DFT results

We ran vdW-DF3-opt1 on IrMo2ReTa4 (Pmmm) and found that its density of electronic states g(E) within roughly 0.4 eV on either side of the Fermi level is 0.481 states/eV per atom.
We ran r2SCAN+rVV10 on Pt substituting for Ni (site 1 of 3) in MnFe3Ni3 (R3m) (8.33% Pt) and found that its density of electronic states g(E) within roughly 0.4 eV on either side of the Fermi level is 0.825 states/eV per atom, its near-EF spin polarization is -60.11 %, its total spin moment ms of the cell is 55.71 μB and its maximum spin magnetic moment on a single atom is 3.371 μB.
We ran HSEsol on Rh3MnTi4 (P4/mmm) (remark: doubtful: the cells may differ in a second way, such as a distortion that only some of them made, so their differences needn't come from the stated change) and found that its density of electronic states g(E) within roughly 0.4 eV on either side of the Fermi level is 0.502 states/eV per atom.
We ran LDA on Ni substituting for Zn in YSc2Zn (P4/mmm) (1 in 8) and found that its density of electronic states g(E) within roughly 0.4 eV on either side of the Fermi level is 1.341 states/eV per atom.
When the NiMg2Si (10-10) surface (P63/mmc) (3.5 Å film) is calculated with HSE12s, the density of electronic states g(E) within roughly 0.4 eV on either side of the Fermi level is 0.365 states/eV per atom.
When Ga_Ir in L10 IrV (P4/mmm) (25% Ga) is calculated with LDA, the density of electronic states g(E) within roughly 0.4 eV on either side of the Fermi level is 0.920 states/eV per atom.
We ran r2SCAN-L on Cu3NiNb2Ti2 (Pmm2) and found that its density of electronic states g(E) within roughly 0.4 eV on either side of the Fermi level is 0.625 states/eV per atom.
When neutral Co_Si in Ti2CoSi2 (P4/mbm) (30-atom cell) is calculated with r2SCAN+rVV10, the density of electronic states g(E) within roughly 0.4 eV on either side of the Fermi level is 0.556 states/eV per atom.
We ran HSE06 on Cd substituting for Al in MnCo2Al (P4/mmm) (1 in 8) and found that its density of electronic states g(E) within roughly 0.4 eV on either side of the Fermi level is 0.322 states/eV per atom, its near-EF spin polarization is -12.11 %, its total spin moment ms of the cell is 48.84 μB and its maximum spin magnetic moment on a single atom is 3.616 μB.
We ran r2SCAN on Nb2SnPtS8 (Pm) and found that its density of electronic states g(E) within roughly 0.4 eV on either side of the Fermi level is 0.313 states/eV per atom.
When Mn_Nb in NbTa2CrC4 (R3m) (1 in 4) is calculated with HSE06, the density of electronic states g(E) within roughly 0.4 eV on either side of the Fermi level is 0.236 states/eV per atom, the near-EF spin polarization is 13.65 %, the total spin moment ms of the cell is 13.98 μB and the maximum spin magnetic moment on a single atom is 3.739 μB.
We ran rMS-RPBEl on La_Ta in A15 SnTa3 (1 in 24) and found that its density of electronic states g(E) within roughly 0.4 eV on either side of the Fermi level is 0.933 states/eV per atom.
When Li_Mg in In3CuIr2Mg3 (P-62m) (1 in 9) is calculated with HSE06, the density of electronic states g(E) within roughly 0.4 eV on either side of the Fermi level is 0.308 states/eV per atom.
When InAl2Co3Ir3Hf3 (Imm2) is calculated with r2SCAN+rVV10, the density of electronic states g(E) within roughly 0.4 eV on either side of the Fermi level is 0.269 states/eV per atom, the near-EF spin polarization is 83.54 % and the maximum spin magnetic moment on a single atom is 1.319 μB.
We ran PBEsol on PdCeP (P63/mmc) and found that its density of electronic states g(E) within roughly 0.4 eV on either side of the Fermi level is 2.883 states/eV per atom and its maximum spin magnetic moment on a single atom is 0.742 μB.
We ran HSE12 on ordered Hf0.125Zr0.875N (C2/m) and found that its density of electronic states g(E) within roughly 0.4 eV on either side of the Fermi level is 0.272 states/eV per atom.
When Hf_Ti in Ta5Ti (P21/m) (1 in 4) is calculated with HSE06, the density of electronic states g(E) within roughly 0.4 eV on either side of the Fermi level is 1.077 states/eV per atom.
When Zn_Al (next to 12 Al) in Al4Cu2Ag (R-3m) (1 in 16) is calculated with HSE06, the density of electronic states g(E) within roughly 0.4 eV on either side of the Fermi level is 0.228 states/eV per atom.
When neutral Vac_Au (site 1 of 2) in Au3Pd12Sb (P4/mmm) (32-atom cell) is calculated with GAM, the density of electronic states g(E) within roughly 0.4 eV on either side of the Fermi level is 1.035 states/eV per atom.
We ran PBEsol on PtNiTa (Pmmn) and found that its density of electronic states g(E) within roughly 0.4 eV on either side of the Fermi level is 0.638 states/eV per atom.
When La4Hf3 (I4/mmm) is calculated with r2SCAN+SOC, the density of electronic states g(E) within roughly 0.4 eV on either side of the Fermi level is 1.275 states/eV per atom.
We ran PBEsol on Ag_Bi in Bi2RhZr6 (P-62m) (1 in 6) and found that its density of electronic states g(E) within roughly 0.4 eV on either side of the Fermi level is 0.952 states/eV per atom.
We ran TASK on a neutral Ru vacancy (site 2 of 3) in Ru7IrSi8 (Fmmm) (32-atom cell) (remark: doubtful) and found that its density of electronic states g(E) within roughly 0.4 eV on either side of the Fermi level is 0.153 states/eV per atom.
When neutral Ta_Cr in CrTa3 (P4/mmm) (32-atom cell) is calculated with PBEsol, the density of electronic states g(E) within roughly 0.4 eV on either side of the Fermi level is 1.149 states/eV per atom.